{"formula": "ordered MoTe0.75S0.25Se", "case": "2D slab", "xc": "r²SCAN", "m_e* [m_0]": 0.61}
{"formula": "w-BN", "sg": "P63mc", "case": "C substituting for N, 12.5% C", "observed": "undoped BN (phase not stated): band gap = 6.4 eV (300 K, indirect)", "xc": "revPBE", "computed widest band gap in the vicinity of the Fermi level [eV]": 4.174, "computed HOMO-LUMO gap [eV]": 0.000}
{"formula": "ordered Hf0.5Zr0.5N", "sg": "P-6m2", "xc": "GGA-PBEsol", "bulk modulus B_0 [GPa]": 275}
{"formula": "AuCa3(010) slab", "sg": "Pnma", "case": "4.9-Å-thick slab", "xc": "r²SCAN", "remark": "doubtful", "mean density of states in a window of roughly ±0.2 eV centred on E_F [states/eV per atom]": 0.768}